First-principles data

In2AgAsTe2 [I-4m2] was studied in HSE06, where its computed band gap equals 0.52 eV.